DFT results

| Compound | Theory | Remark | Result |
|---|---|---|---|
| isolated Co adatom at the B-type step (triangular microfacet) on Pd(111) | transition-state theory on r²SCAN+rVV10 with PBEsol's prefactor | this method missed its lab check on barriers; the adatom is metastable, as it's lower once it enters or rearranges the surface; the slab's magnetism may be an artefact; only a scale, as the barrier is under 3 kT | terrace diffusion hop rate per path at 400 °C 2.9e+11 s⁻¹ |
| a single Co adatom at an A step (with a square microfacet) of Ir(111) | transition-state theory on r²SCAN+rVV10 | this method missed its lab check on barriers | terrace diffusion hop rate per path at 25 °C 1.7e+09 s⁻¹; terrace diffusion hop rate per path at 100 °C 7.3e+09 s⁻¹; terrace diffusion hop rate per path at 250 °C 3.8e+10 s⁻¹; terrace diffusion hop rate per path at 400 °C 9.6e+10 s⁻¹ |
| isolated Fe adatom on Os(0001) at an A step (square microfacet) | transition-state theory on PBEsol with r²SCAN+rVV10's prefactor | the same calculation in r2SCAN+rVV10 missed its lab check on barriers | terrace diffusion hop rate per path at 25 °C 2.1e+06 s⁻¹; terrace diffusion hop rate per path at 100 °C 3.6e+07 s⁻¹; terrace diffusion hop rate per path at 250 °C 9.3e+08 s⁻¹; terrace diffusion hop rate per path at 400 °C 5.6e+09 s⁻¹ |
| a single Zn adatom at a close-packed step of fcc Co(100) | transition-state theory on RPBE | the same calculation in r2SCAN+rVV10 missed its lab check on barriers | terrace diffusion hop rate per path at 25 °C 8.8e+07 s⁻¹; terrace diffusion hop rate per path at 100 °C 7.3e+08 s⁻¹; terrace diffusion hop rate per path at 250 °C 8.1e+09 s⁻¹; terrace diffusion hop rate per path at 400 °C 3.1e+10 s⁻¹ |
| lone Ru adatom at an A step (square microfacet) of Ru(0001), with Co at every third step-edge site | transition-state theory on PBEsol | the same calculation in r2SCAN+rVV10 missed its lab check on barriers; functionals disagree on its spin; the added element's arrangement is assumed | terrace diffusion hop rate per path at 25 °C 7.4 s⁻¹; terrace diffusion hop rate per path at 100 °C 1600 s⁻¹; terrace diffusion hop rate per path at 250 °C 780000 s⁻¹; terrace diffusion hop rate per path at 400 °C 2.4e+07 s⁻¹ |
| isolated Bi adatom at the B-type step (triangular microfacet) on Al(111) | transition-state theory on PBEsol with r²SCAN+rVV10's prefactor | the same calculation in r2SCAN+rVV10 missed its lab check on barriers | terrace diffusion hop rate per path at 25 °C 3.5e+09 s⁻¹; terrace diffusion hop rate per path at 100 °C 1.2e+10 s⁻¹; terrace diffusion hop rate per path at 250 °C 4.6e+10 s⁻¹ |
| a single Sn adatom at an A step (with a square microfacet) of Cu(111) | transition-state theory on r²SCAN+rVV10 | this method missed its lab check on barriers; only a scale, as the barrier is under 3 kT | terrace diffusion hop rate per path at 25 °C 2.4e+11 s⁻¹; terrace diffusion hop rate per path at 100 °C 3.3e+11 s⁻¹; terrace diffusion hop rate per path at 250 °C 4.8e+11 s⁻¹; terrace diffusion hop rate per path at 400 °C 5.9e+11 s⁻¹ |
| single W adatom at a densely packed step edge of Rh(100) | transition-state theory on RPBE with PBEsol's prefactor | the same calculation in r2SCAN+rVV10 missed its lab check on barriers; the adatom is metastable, as it's lower once it enters or rearranges the surface | terrace diffusion hop rate per path at 25 °C 3.9e-15 s⁻¹; terrace diffusion hop rate per path at 100 °C 9.5e-10 s⁻¹; terrace diffusion hop rate per path at 250 °C 0.0013 s⁻¹; terrace diffusion hop rate per path at 400 °C 3.3 s⁻¹ |
| isolated Nb adatom on Pt(111) at an A step (square microfacet) | transition-state theory on PBEsol | the same calculation in r2SCAN+rVV10 missed its lab check on barriers; the adatom is metastable, as it's lower once it enters or rearranges the surface | terrace diffusion hop rate per path at 25 °C 5.6e+09 s⁻¹; terrace diffusion hop rate per path at 100 °C 2.1e+10 s⁻¹; terrace diffusion hop rate per path at 250 °C 9.4e+10 s⁻¹ |